Simulation summary

Within r2SCAN meta-GGA, ordered LaMg1.5Zn0.5Ni in Cm, No. 8 is found to have a resistivity times mean free path along worst axis of 34.4 ×10⁻¹⁶ Ω m².

Within r2SCAN meta-GGA, Ba9Pb3N2 in P-3m1 is found to have a resistivity times mean free path along worst axis of 187 ×10⁻¹⁶ Ω m².

Zr5Sc5As6 in Amm2, No. 38 was studied in r2SCAN meta-GGA, where its resistivity times mean free path along worst axis equals 32.1 ×10⁻¹⁶ Ω m².

Ba2Ag3GaAl4 in P-4m2 was studied in r2SCAN meta-GGA, where its resistivity times mean free path along worst axis equals 35.8 ×10⁻¹⁶ Ω m².